Calculated properties

[G0W0 with spin-orbit coupling] cubic Y2Ce2O7 (space group Fd-3m): calculated band gap = 3.1 eV
[hybrid DFT (HSE06)] orthorhombic La2Ba2O5 (space group Cmce): calculated band gap = 4.6 eV
[r2SCAN+rVV10] ScTa2S6 (space group C2/m): calculated band gap = 0.0 eV
[r2SCAN+rVV10] rhombohedral Pb4GeTe5 (space group R-3m): calculated band gap = 0.8 eV